Ir(MeCp)(cod) adsorbed on Ir(211) precovered with 7.7 CO per nm², 1.82 nm² cell, cod: 1,5-cyclooctadiene | RPBE//rev-vdW-DF2 (remark: the same calculation in rev-vdW-DF2 missed its lab check on clean surfaces; an adsorbate's ring lies on the surface, and has nearly left its metal; it binds differently on the clean surface) | E_ads − E_ads(clean surface), positive if weaker: 2.69 eV
zircon (ZrSiO4), magnesium interstitial | hybrid DFT (HSE06) (remark: the carriers may be the host's own; a lower state may be missing; a charge may not be stable; the host's gap may be too narrow; this method missed its lab check) | double donor level (2+/1+) above E_v: 5.25 eV | double donor level (2+/1+) below E_c: 1.21 eV | donor level (1+/0) above E_v: 5.37 eV | donor level (1+/0) below E_c: 1.09 eV
(001)-oriented monoclinic HfO2 after surface hydroxylation (7.6 × 10¹⁴ OH/cm² in bridging sites), surface Hf atom (bonded to 6 O, and to Cl of the adsorbate; 1.1 Å below the adsorbate-free surface's top heavy atom; Hf-O 1.96 to 2.26 Å, Hf-adsorbate Cl 2.83 Å) beside intact adsorbed SiCl4, coverage 0.95 per nm² | r2SCAN ΔSCF on r2SCAN+rVV10 geometries (remark: its lab check passed, but had no case like this; its calibration, in a metal, may not carry over; less sure for a transition metal in a compound) | Hf 4f7/2 binding energy (referenced to the vacuum level of the adsorbate-free surface, calibrated to one measured line): 21.40 eV
the aqueous cleavage of the Si-C bond of Si(OH)2-CH2 in the ring Si(OH)2CH2(SiH2CH2)2 (a cluster model of SiC or SiCO) by HF, 3 further explicit waters, etchant at 1 mol/L, associative path | r2SCAN-D4/SMD//B3LYP-D4 (remark: this method missed its lab check; the change with temperature is unreliable; a lower path may exist) | log10 of the per-bond transition state theory rate in s⁻¹ at 80 °C in 1 M etchant: -11.9
amorphous In-Ga-Zn oxide (In:Ga:Zn = 1:4:1), O vacancy with one H 2.2 Å away (charge 0; as H on metal; the missing O was bonded to 3 Ga; the metals nearest to the vacant site are Ga at 1.6 Å, Ga at 1.7 Å, Ga at 2.4 Å, Ga at 3.7 Å and Ga at 3.7 Å) | hybrid DFT (HSE06) (remark: not checked against measurements; a learned potential made the glass) | relative energy E_rel (zero at the mean of the two neighboring charge states, positive for a never-stable form): 1.45 eV
(2×2)-O/Ru(0001) (0.25 ML, hcp hollow), C atom (in a molecule with no bond to the surface; bonded to 2 H, O and C) of intact adsorbed SiMe3(OEt), coverage 0.99 per nm² | r2SCAN+rVV10 | shortest C–H bond length: 1.09 Å | longest C–H bond length: 1.10 Å | C-O bond distance: 1.43 Å | C-C bond distance: 1.51 Å | z coordinate relative to the highest non-hydrogen atom of the slab without adsorbate: 2.3 Å
extra Co atom in borophosphosilicate glass with 3 B and 2 P per 14 Si, charge +1, mean over cells | DD-PBE0 on r2SCAN geometries (remark: not checked against measurements; the glass is a bond-switching model) | migration barrier over 10 Å from the lowest-energy site: 1.85 eV
metallic rhodium (Rh) (Fm-3m, No. 225), (5 3 -1) surface, unreconstructed, vicinal to (110) | RPBE on rescaled PBEsol geometries (remark: not checked against measurements) | vacuum work function: 4.45 eV
amorphous GeSe, reaction Ge-Ge + H2O → Ge-OH + H-Ge of one molecule with one Ge-Ge bond, at one 2.65 Å bond picked for a low transition state, with the attacked Ge bonded to 2 Se and 2 Ge, and the leaving Ge to 2 Se and 2 Ge at angles of 99°, 108° and 140° to the bond | transition-state theory on r2SCAN+rVV10 (remark: not checked against measurements; a learned potential made the glass; the highest of 2 saddles; no tunnelling or back reaction) | common logarithm of the preexponential factor A in s⁻¹ (T = 25 °C, zero-point contribution included): 12.8 | base-10 logarithm of the unimolecular rate constant in s⁻¹ for reaction of the pre-reactive complex at 400 °C: 6.4 | common logarithm of the rate per bond in s⁻¹ at sorption equilibrium with 1 bar of gas at 400 °C: -1.7 | common logarithm of the preexponential factor A in s⁻¹ (T = 400 °C, zero-point contribution included): 12.5 | base-10 logarithm of the unimolecular rate constant in s⁻¹ for reaction of the pre-reactive complex at 900 °C: 8.9 | common logarithm of the rate per bond in s⁻¹ at sorption equilibrium with 1 bar of gas at 900 °C: 1.3
amorphous phase of In-Ga-Zn-O with 3:1:2 cation stoichiometry, O atom (bonded to 3 In and 1 Ga; 3.10 Å from the defect) at an O vacancy (charge 0; the missing O was bonded to 1 In and 2 Zn; nearest metals Zn at 1.7 Å, Zn at 1.8 Å, In at 1.8 Å, In at 3.2 Å and Ga at 3.5 Å) | DFT (r2SCAN) (remark: such values missed their lab check; a learned potential made the glass) | ¹⁷O quadrupolar coupling constant C_Q: 2.84 MHz | asymmetry parameter η of the electric field gradient tensor: 0.40
bare tetragonal SrTiO3(001), SrO-ended, ordered monolayer of the thiol C8H18S (R-SH → RS* + H*, R = octyl, H* on a surface anion), 4.95 molecules per nm², 3 per cell | rev-vdW-DF2 (remark: this kind of calculation missed its lab check; such changes were mostly too negative; protons moved, so the layer isn't quite the equation's product) | work function change upon coating (vacuum level shift, no band bending): 1.90 eV
chlorinated rutile TiO2(110), with 2.6 terminal Cl and 2.6 bridging Cl per nm², surface Ti atom (bonded to 4 O and Cl, and to F of the adsorbate; 2.6 Å below the adsorbate-free surface's top heavy atom) beside reacted F2 (split into 2 × F (on Ti)), coverage 0.87 per nm² | HSE06 ΔSCF on r2SCAN+rVV10 geometries (remark: its lab check passed, but had no case like this; its calibration, in a metal, may not carry over; other products may be lower; less sure, as electrons probably drifted into a level that the hole pulls down; less sure for a transition metal in a compound) | Ti 2p3/2 binding energy (referenced to the vacuum level of the adsorbate-free surface, calibrated to one measured line): 464.69 eV
tetragonal (P42/nmc) ZrO2 with La on 6.25% of the cation sites, Sc on 6.25% of the cation sites and compensating vacancies on 3.12% of the O sites, stress-free, one quasi-random Zr28La2Sc2O62 cell | r2SCAN+rVV10 (remark: this method missed its lab check; the tetragonal cell is distorted, and is tetragonal only on average; the cell is held, and may deform if free; functionals disagree widely) | direction-averaged clamped-strain static permittivity: 65.8 | lowest principal low-frequency permittivity at constant strain, electronic plus ionic: 26.6 | intermediate principal static κ at fixed strain: 65.2 | largest principal static dielectric constant at fixed strain: 105.7
F-decorated N dangling bond at an Si–N–Si site close to the Si2N2O-on-Si(001) interface, 4.6 Å into the amorphous Si2N2O from interface 1 | hybrid DFT (HSE06) (remark: one site in one model; the site was built around H, so may be tight; a lower structure may be missing; not checked against measurements) | E_b(F) at constant q = 0 (vs. free F atom, E_b > 0 means bound): 2.59 eV | dissociation energy to release a free F atom with the Fermi level at the VBM of Si (positive if bound): 2.30 eV | energy required to remove F as a free atom with E_F at the center of the Si bandgap: 1.73 eV | F detachment energy to a free atom (electron chemical potential at the Si conduction band bottom, positive if bound): 1.17 eV
4H-silicon carbide (P63mc, No. 186), substitutional gadolinium impurity at the carbon site, 4H polytype, quasi-cubic (k) C site, charge +2, 1 unpaired electron, Gd relaxed off the site, no free-carrier scattering, 1e20 defects/cm³ | r2SCAN + T-matrix and Boltzmann transport (remark: this method missed its lab check on dopants that give free carriers; the defect's scattering is probably a little low; leaves out scattering by the defect's spin or reorientation; may not be converged in the phonon mesh) | κ_L (⊥ c, 300 K): 86.9 W/m-K | c-axis lattice thermal conductivity κ_L at room temperature: 86.2 W/m-K
α-quartz silicon dioxide (P3221, No. 154), substitutional fluorine impurity at the oxygen site complexed with a substitutional sulfur impurity at the oxygen site, charge 0, spin 1/2, about C1 symmetry, nucleus: O with 2 Si at 1.62 to 1.64 Å, 1.64 Å from the atom with the most spin | PBEsol on HSE06 geometries (remark: this charge is never the stable one) | a_iso(¹⁷O): -34.7 MHz | anisotropic part b of the ¹⁷O hyperfine interaction (A∥ = a_iso + 2b): -10.4 MHz | nuclear quadrupole coupling constant of ¹⁷O: -4.44 MHz | ∫(ρ↑ − ρ↓) dV over the atom's Voronoi cell: 0.066 electrons
monoclinic P21/c HfO2 with 12.5% cation-site Gd doping and 3.12% of O sites vacant for charge compensation, clamped to the polar phase's (001) plane at +2% biaxial strain, in its own lowest orientation, one quasi-random Hf28Gd4O62 cell | HSE06 on r2SCAN+rVV10 geometries (remark: not checked against measurements) | energy relative to the polar orthorhombic Pca2_1 film: -59.7 meV per formula unit
gaseous InBr, name: indium monobromide | G0W0@ωB97X-D3(BJ)//ωB97X-D3(BJ) | IE of occupied level 1, numbered from the top with degenerate levels merged: 9.2 eV
hafnium diboride (HfB2) (P6/mmm, No. 191), AlB2-type structure, in shear on (0001) along [1-100], other stresses relaxed | DFT (r2SCAN) (remark: this method missed its lab check; in r2SCAN an instability sets in before the peak) | ideal shear strength (first maximum of the true stress): 44.0 GPa | theoretical shear strength normalised by the shear modulus: 0.161
niobium trialuminide (NbAl3) (I4/mmm, No. 139), antimony diffusion by exchange with a vacancy, on Al's site, paired with a vacancy of Al | DFT (r2SCAN) | Bader charge on Sb at the saddle point: -1.31 e | magnetic moment of Sb at the transition state: 0 μB | relaxation volume ΔV_rel at the transition state: 4.3 Å3 | nearest antimony-aluminum distance at the transition state: 2.79 Å | nearest antimony-niobium distance at the transition state: 2.84 Å
bare Mo(110) surface, band of the Mo-N stretch of NH2 bonded to Mo and N (mixed with the skeletal bend at NH bonded to two Mo and N; antisymmetric Mo-N stretch of NH bonded to two Mo and N; one mode per cell) at the reacting site after the step N2H4 → NHNH2* + H* (N2H4 dissociates at a bond to H), 1.1 nm² cell | r2SCAN+rVV10 (remark: such values missed their lab check in r2SCAN+rVV10; the product may have lower forms) | harmonic frequency ω: 405 cm^-1 | harmonic vibrational frequency upon H-to-D isotopic substitution: 369 cm^-1
pristine β-Ga2O3(010), Cl atom (bonded to Hf, and to Ga of the surface) of intact adsorbed HfCl4, coverage 0.73 per nm² | r2SCAN on r2SCAN+rVV10 geometries (remark: the surface is metastable, as it has a lower form; at best metastable, as a reacted form is lower; a bond of the surface opens) | ground-state QTAIM charge of Cl: -0.59 e | net Bader charge of the core-ionized chlorine atom, core-hole charge included: 0.08 e | change in adsorbate Bader electron population from the ground state to the core-hole state (overestimates electron transfer): 0.27
amorphous phase of In-Ga-Zn-O with 5:1:6 cation stoichiometry, O atom (neighbours Zn at 1.98 Å (which has 5 O), Zn at 2.03 Å (4 O), In at 2.18 Å (6 O), In at 2.25 Å (6 O)), defect-free, quenched sample 7 | DFT (r2SCAN) (remark: not checked against measurements; a learned potential made the glass) | O 1s binding energy shift in the initial-state approximation, relative to the O mean in the pristine film: -0.02 eV
ZrO2 (polar orthorhombic Pca2₁) doped with Er on 6.25% of the cation sublattice and charge-balanced by vacancies on 1.56% of O sites, clamped to the polar phase's (111) plane at -2% biaxial strain, in its own lowest orientation, one quasi-random Zr30Er2O63 cell | DFT (LDA) (remark: not checked against measurements; 4f levels left out) | calculated bandgap (counting any defect levels): 3.26 eV